DFT-LDA predicts that BeCd2Te3 in Cc, no. 9 has a formation energy per atom of -0.34 eV per atom.
AM05 gives CoAlSi in P21/m, no. 11 a mean atomic volume of 13.3 Å³/atom.
HSE06 hybrid DFT gives Rb2CaBr2I2 in I4/mmm, no. 139 a calculated band gap E_g of 4.87 eV.
r2SCAN meta-GGA gives ordered InP0.2As0.8 in I-4m2, no. 119 an a-axis length of 4.294 Å, a lattice parameter c of 30.29 Å, a ρ of 5.380 g cm⁻³, a mean nearest-neighbour distance of 2.622 Å, a minimum distance from In to its nearest neighbors of 2.583 Å and a first-shell In bond distance (max.) of 2.640 Å.
DFT (PBEsol) gives Ba4SrO5 in I4/m a bulk modulus B of 79 GPa.
rVV10 predicts that HfPt4S10 in C2/m, no. 12 (constrained to the HfSn4S10 lattice) (remark: without LO-TO splitting) has a maximum zone-center phonon frequency (no LO-TO splitting) of 312 cm^-1.
r2SCAN meta-GGA predicts that YScInGaN4 in Pm, no. 6 has an electron band mass of 0.26 mₑ.
vdW-DF2 gives Rb2Li2HfSe4 in C222, no. 21 a calculated band gap E_g of 2.41 eV.
r2SCAN meta-GGA predicts that LaRh2B2C in I4/mmm, no. 139 has a softest optical mode frequency at q = 0 (negative if unstable) of 105.3 cm^-1.
MACE-MPA-0 (machine-learned potential) predicts that Nb5Pt in Cmmm, no. 65 has a softest optical mode frequency at q = 0 (negative if unstable) of 81.01 cm^-1.
DFT (PBEsol) predicts that AlSiCN in P3m1, no. 156 (remark: without LO-TO splitting) has a maximum zone-center phonon frequency (no LO-TO splitting) of 792 cm^-1.
DFT (PBEsol) predicts that BaAs2 in P21/m, no. 11 has a ρ of 5.745 g cm⁻³, a mean nearest-neighbour distance of 2.766 Å, an a-axis length of 4.874 Å, a b of 3.945 Å, a lattice parameter c of 8.754 Å and a conventional unit cell angle β of 99.54 degrees.
r2SCAN meta-GGA gives ordered Hf0.5Zr0.5B in Amm2, no. 38 a ρ of 9.134 g cm⁻³, a mean nearest-neighbour distance of 2.217 Å, an a-axis length of 3.238 Å, a b of 3.535 Å, a lattice parameter c of 9.256 Å and an avg. NN distance at the B site (9 neighbors) of 2.424 Å.
DFT-LDA predicts that B2 TiCo in Pm-3m (+3% biaxial strain in the (110) plane, other dimensions held) (remark: doubtful) has a strain energy of 27.39 meV per atom and a ⟨σ_∥⟩ (tension positive) of 11.96 GPa.
OFR2 gives CrGa2 in P6/mmm, no. 191 a net magnetic moment μ of 0.99 Bohr magnetons per atom.
HISS predicts that In3Al2GaP6 in C2/m, no. 12 has a density of states N(E) averaged over approximately E_F ± 0.4 eV of 0.338 states/eV per atom and a max. Γ phonon freq. (computed cell) of 296.3 cm^-1.
PET-OMat-S+D3(BJ) (machine-learned potential) gives Cs2MoOF5 in I4mm, no. 107 (ε_biax = -2.4% in the (001) plane) a mean atomic volume of 21.3 Å³/atom.
HSE12s predicts that Ca2Rh3As in R-3m (-1% biaxial strain in the (0001) plane) has a density of states N(E) averaged over approximately E_F ± 0.2 eV of 0.361 states/eV per atom, a strain energy of 2.179 meV per atom and a ⟨σ_∥⟩ (tension positive) of -2.236 GPa.
HSE06 hybrid DFT predicts that ordered CuIn0.5Al0.5S2 in I-42m, no. 121 (under uniaxial strain of -4.5% in the [001] direction, other dimensions fixed) has a calculated band gap E_g of 1.88 eV.
DFT (PBEsol) gives CrCo2 in Fmmm (remark: doubtful: it relaxed to a cell whose proportions differ from the given one's by over 8%) a bulk modulus B of 286 GPa.
rMS-RPBEl gives ordered Rb0.5K0.5Se0.5S0.5 in P3m1, no. 156 a formation energy per atom of -0.94 eV per atom.
PET-MAD-S 1.6 (machine-learned potential) predicts that ordered Ga1.5Al1.5P2Bi in Pmm2, no. 25 has a bulk modulus B of 65 GPa.
DFT (PBEsol) predicts that Mg6IrCu2 in P-3m1, no. 164 has a density of states N(E) averaged over approximately E_F ± 0.2 eV of 0.376 states/eV per atom.
HSE06 hybrid DFT gives antiperovskite Co3InN (constrained to the Co3PdN lattice) a density of states N(E) averaged over approximately E_F ± 0.2 eV of 0.162 states/eV per atom, a spin polarization ratio near the Fermi energy of -32.68 % and a maximum local spin moment of 1.152 μ_B.